Simulation summary

cubic Ta [Im-3m, no. 229] | revTPSS | incompressibility 210 GPa [observed: bulk modulus 193 GPa]
andradite garnet Ca<sub>3</sub>Fe<sub>2</sub>O<sub>12</sub>Si<sub>3</sub> | rev-vdW-DF2 | incompressibility 144 GPa [observed: bulk modulus 159 GPa (andradite, single crystal, isothermal, static compression)]
hcp Re [P63/mmc] | r2SCAN+rVV10 | incompressibility 401 GPa [observed: bulk modulus 372 GPa (hcp)]
cubic F<sub>2</sub>Pb [Fm-3m, no. 225] | rVV10 | incompressibility 74 GPa [observed: bulk modulus 60.7 GPa (β)]